With HISS, we obtain for BaSr3Sn2Te6 (Cm) (remark: doubtful: it includes the strain energy of another functional's geometry) an energy of mixing from Ba2SnTe3 and Sr2SnTe3 in the P-3m1 structure of 2.645 meV/atom.